Within HSE06, Zr6ScGa2P3 (C2/m) is found to have a lowest q = 0 optical phonon frequency ν_opt (minus sign if imaginary) of -96.95 cm^-1.

PtPd (P-6m2) was studied in PET-OMat-S (machine-learned potential), where its atomic volume equals 15.5 Å3/atom.